Al$_{3}$P$_{2}$Sb [I$\bar{4}$m2], -1% (001) biaxial strain by DFT-LDA => atomic volume 22 A^3/atom